{"compound": "YbNiGe", "space_group": "Pnma", "method": "DFT (r2SCAN)", "reflectance (450 nm) [%]": 43, "reflectance (550 nm) [%]": 49, "reflectance (633 nm) [%]": 49, "reflectance (650 nm) [%]": 48}
{"compound": "Sc5CP2", "space_group": "Pbam", "method": "DFT (r2SCAN)", "reflectance (450 nm) [%]": 39, "reflectance (550 nm) [%]": 28, "reflectance (633 nm) [%]": 35, "reflectance (650 nm) [%]": 37}
{"compound": "Ho5Au2Sb", "space_group": "I4/mcm", "method": "DFT (r2SCAN)", "reflectance (450 nm) [%]": 41, "reflectance (550 nm) [%]": 46, "reflectance (633 nm) [%]": 53, "reflectance (650 nm) [%]": 54}
{"compound": "CuAuSe4", "space_group": "P2/c", "method": "DFT (r2SCAN)", "reflectance (450 nm) [%]": 41, "reflectance (550 nm) [%]": 41, "reflectance (633 nm) [%]": 42, "reflectance (650 nm) [%]": 42}
{"compound": "La2Sc3", "space_group": "R-3m", "method": "DFT (r2SCAN)", "reflectance (450 nm) [%]": 66, "reflectance (550 nm) [%]": 65, "reflectance (633 nm) [%]": 65, "reflectance (650 nm) [%]": 66}
{"compound": "Ba2SnN2", "space_group": "Cmce", "method": "DFT (r2SCAN)", "reflectance (450 nm) [%]": 29, "reflectance (550 nm) [%]": 27, "reflectance (633 nm) [%]": 26, "reflectance (650 nm) [%]": 25}
{"compound": "ScIr5Ga4", "space_group": "P4/mmm", "method": "DFT (r2SCAN)", "reflectance (450 nm) [%]": 44, "reflectance (550 nm) [%]": 44, "reflectance (633 nm) [%]": 47, "reflectance (650 nm) [%]": 47}
{"compound": "La2Pt4Sn3Ge", "space_group": "P-4m2", "method": "DFT (r2SCAN)", "reflectance (450 nm) [%]": 36, "reflectance (550 nm) [%]": 48, "reflectance (633 nm) [%]": 53, "reflectance (650 nm) [%]": 54}
{"compound": "BaPt2Cu", "space_group": "R3m", "method": "DFT (r2SCAN)", "reflectance (450 nm) [%]": 44, "reflectance (550 nm) [%]": 48, "reflectance (633 nm) [%]": 47, "reflectance (650 nm) [%]": 46}
{"compound": "Zr4IrBi2", "space_group": "I4/mcm", "method": "DFT (r2SCAN)", "reflectance (450 nm) [%]": 41, "reflectance (550 nm) [%]": 47, "reflectance (633 nm) [%]": 50, "reflectance (650 nm) [%]": 49}
{"compound": "LuRu2Si2", "space_group": "I4/mmm", "method": "DFT (r2SCAN)", "reflectance (450 nm) [%]": 40, "reflectance (550 nm) [%]": 46, "reflectance (633 nm) [%]": 46, "reflectance (650 nm) [%]": 46}
{"compound": "BaSn2", "space_group": "P-3m1", "method": "DFT (r2SCAN)", "reflectance (450 nm) [%]": 50, "reflectance (550 nm) [%]": 48, "reflectance (633 nm) [%]": 48, "reflectance (650 nm) [%]": 48}
{"compound": "SrCaAgSi3", "space_group": "Fmmm", "method": "DFT (r2SCAN)", "reflectance (450 nm) [%]": 45, "reflectance (550 nm) [%]": 41, "reflectance (633 nm) [%]": 38, "reflectance (650 nm) [%]": 38}
{"compound": "YPt2In", "space_group": "Amm2", "method": "DFT (r2SCAN)", "reflectance (450 nm) [%]": 51, "reflectance (550 nm) [%]": 53, "reflectance (633 nm) [%]": 60, "reflectance (650 nm) [%]": 61}
{"compound": "CaAsI", "space_group": "P2_1/m", "method": "r2SCAN+rVV10", "reflectance (450 nm) [%]": 36, "reflectance (550 nm) [%]": 33, "reflectance (633 nm) [%]": 32, "reflectance (650 nm) [%]": 32}
{"compound": "MoNi6Cu", "space_group": "P4/mmm", "method": "DFT (r2SCAN)", "reflectance (450 nm) [%]": 68, "reflectance (550 nm) [%]": 69, "reflectance (633 nm) [%]": 70, "reflectance (650 nm) [%]": 70}